ordered Mg$_{0.6}$Zn$_{0.4}$Se [C2/m, No. 12] was studied in r2SCAN+D4, where its m$_{e}$* equals 0.28 m_0.